Calculated properties

| Formula | System | Method | Remark | Infrared intensity (per cell, field normal to the surface) [km/mol] |
|---|---|---|---|---|
| α-cristobalite SiO2(101) with 4.9 NH2 per nm² | band of the C-H stretch of CH2 bonded to C and N (mixed with the antisymmetric C-H stretch of CH3 bonded to C; the higher in wavenumber of 2 such; one mode per cell) at the reacting site after the step N-H* + Hf(NEtMe)4 → N-Hf(NEtMe)3* + HNEtMe, 1.6 nm² cell | r2SCAN+rVV10 | not checked against measurements; one of several forms of this termination; the product may have lower forms | 5.2 |
| otherwise H-covered Si(110) | band of the Si-H stretch of SiH bonded to Ge and two Si (one mode per cell) at the reacting site before the step SiH2Cl2(g) → SiH2Cl* + Cl* (at two bonded surface atoms (bare Ge and bare Ge)), 1.3 nm² cell | rev-vdW-DF2 | not checked against measurements | 6.2 |